DFT results

strained cells' levels (r2SCAN, without spin-orbit coupling) run on MgSb2 in I4122, temperature: 600, bands: hse06, carriers: electrons, doping: 19 finished: CBM deformation potential E_def = 2.0 eV
strained cells' levels (r2SCAN, without spin-orbit coupling) run on CdZnSb3As in P41 finished: CBM deformation potential E_def = 2.9 eV
strained cells' levels (r2SCAN, without spin-orbit coupling) run on Se2S in P2_1/c, no. 14, temperature: 900, bands: hse06, carriers: electrons, doping: 19 finished: CBM deformation potential E_def = 2.3 eV
strained cells' levels (r2SCAN, without spin-orbit coupling) run on PdAg2O3 in R3c, no. 161, temperature: 900, bands: hse06, carriers: electrons, doping: 19 finished: CBM deformation potential E_def = 4.0 eV
strained cells' levels (r2SCAN, without spin-orbit coupling) run on Ga4Na3CsSb16 in Pm, no. 6, temperature: 600, bands: hse06, carriers: electrons, doping: 19 finished: CBM deformation potential E_def = 3.1 eV
strained cells' levels (r2SCAN, without spin-orbit coupling) run on CaBa3Te2S3 in P6_3/m, no. 176, temperature: 600, bands: hse06, carriers: electrons, doping: 19 finished: CBM deformation potential E_def = 2.4 eV
strained cells' levels (r2SCAN, without spin-orbit coupling) run on LuCuZnAs2 in P3m1, temperature: 900, bands: hse06, carriers: electrons, doping: 19 finished: CBM deformation potential E_def = 2.3 eV
strained cells' levels (r2SCAN, without spin-orbit coupling) run on beryllium hydride in P4_2/mnm, no. 136, temperature: 300, bands: hse06, carriers: electrons, doping: 19 finished: CBM deformation potential E_def = 5.2 eV
strained cells' levels (r2SCAN, without spin-orbit coupling) run on AlNaAs4 in Pnma, no. 62, temperature: 600, bands: hse06, carriers: electrons, doping: 19 finished: CBM deformation potential E_def = 4.4 eV
strained cells' levels (r2SCAN, without spin-orbit coupling) run on InSc3O6 in R3, no. 146, temperature: 900, bands: hse06, carriers: electrons, doping: 19 finished: CBM deformation potential E_def = 4.2 eV
strained cells' levels (r2SCAN, without spin-orbit coupling) run on Cd7MgTe16 in P-1, no. 2, temperature: 900, bands: hse06, carriers: electrons, doping: 19 finished: CBM deformation potential E_def = 1.9 eV
strained cells' levels (r2SCAN, without spin-orbit coupling) run on LiMoO2 in F-43m finished: CBM deformation potential E_def = 1.2 eV
strained cells' levels (r2SCAN, without spin-orbit coupling) run on Ba2CuBi in Fm-3m, temperature: 300, bands: hse06, carriers: electrons, doping: 19 finished: CBM deformation potential E_def = 2.9 eV
strained cells' levels (r2SCAN, without spin-orbit coupling) run on AlGaSb2 in I-42d, no. 122, temperature: 300, bands: hse06, carriers: electrons, doping: 19 finished: CBM deformation potential E_def = 3.1 eV
strained cells' levels (r2SCAN, without spin-orbit coupling) run on HfRu2Si in Fm-3m, no. 225, temperature: 900, bands: hse06, carriers: electrons, doping: 19 finished: CBM deformation potential E_def = 3.1 eV
strained cells' levels (r2SCAN, without spin-orbit coupling) run on yttrium(III) telluride in Immm, no. 71, temperature: 300, bands: hse06, carriers: electrons, doping: 19 finished: CBM deformation potential E_def = 4.1 eV
strained cells' levels (r2SCAN, without spin-orbit coupling) run on SnInAuTe4 in I-4, no. 82, temperature: 900, bands: hse06, carriers: electrons, doping: 19 finished: CBM deformation potential E_def = 3.4 eV
strained cells' levels (r2SCAN, without spin-orbit coupling) run on Cd2AgTlTe4 in Pmn2_1, no. 31, temperature: 300, bands: hse06, carriers: electrons, doping: 19 finished: CBM deformation potential E_def = 4.8 eV
strained cells' levels (r2SCAN, without spin-orbit coupling) run on tetragonal scheelite BVO, temperature: 900, bands: hse06, carriers: electrons, doping: 19 finished: CBM deformation potential E_def = 0.9 eV
strained cells' levels (r2SCAN, without spin-orbit coupling) run on Rb4ZnGa12Sb4P6 in I-43m, temperature: 600, bands: hse06, carriers: electrons, doping: 19 finished: CBM deformation potential E_def = 2.3 eV
strained cells' levels (r2SCAN, without spin-orbit coupling) run on Mg5SiSb2 in R-3m, no. 166, temperature: 300, bands: hse06, carriers: electrons, doping: 19 finished: CBM deformation potential E_def = 2.5 eV
strained cells' levels (r2SCAN, without spin-orbit coupling) run on AuK2P in Cmcm, no. 63, temperature: 600, bands: hse06, carriers: electrons, doping: 19 finished: CBM deformation potential E_def = 1.7 eV
strained cells' levels (r2SCAN, without spin-orbit coupling) run on SnZn2SiAs4 in I-42m, no. 121, temperature: 900, bands: hse06, carriers: electrons, doping: 19 finished: CBM deformation potential E_def = 4.1 eV
strained cells' levels (r2SCAN, without spin-orbit coupling) run on Co3Sn3Ge3IrTe6 in R-3, no. 148, temperature: 300, bands: hse06, carriers: electrons, doping: 19 finished: CBM deformation potential E_def = 2.8 eV
strained cells' levels (r2SCAN, without spin-orbit coupling) run on calcium polonide in P6_3/mmc, no. 194, temperature: 900, bands: hse06, carriers: electrons, doping: 19 finished: CBM deformation potential E_def = 2.8 eV
strained cells' levels (r2SCAN, without spin-orbit coupling) run on Cu3WSbTe3 in R3m, temperature: 900, bands: hse06, carriers: electrons, doping: 19 finished: CBM deformation potential E_def = 0.6 eV
strained cells' levels (r2SCAN, without spin-orbit coupling) run on Ga4In4GeSiTe8 in P-4, no. 81, temperature: 600, bands: hse06, carriers: electrons, doping: 19 finished: CBM deformation potential E_def = 4.8 eV
strained cells' levels (r2SCAN, without spin-orbit coupling) run on In2AsP in P-4m2 finished: CBM deformation potential E_def = 6.5 eV
strained cells' levels (r2SCAN, without spin-orbit coupling) run on delafossite copper indium oxide in R-3m, no. 166 finished: CBM deformation potential E_def = 6.2 eV
strained cells' levels (r2SCAN, without spin-orbit coupling) run on mercury sulfide in C2/c, no. 15, temperature: 900, bands: hse06, carriers: electrons, doping: 19 finished: CBM deformation potential E_def = 2.9 eV
strained cells' levels (r2SCAN, without spin-orbit coupling) run on scandia in R-3c, no. 167, temperature: 900, bands: hse06, carriers: electrons, doping: 19 finished: CBM deformation potential E_def = 0.7 eV
strained cells' levels (r2SCAN, without spin-orbit coupling) run on La3BiO7 in Cmcm, temperature: 900, bands: hse06, carriers: electrons, doping: 19 finished: CBM deformation potential E_def = 3.7 eV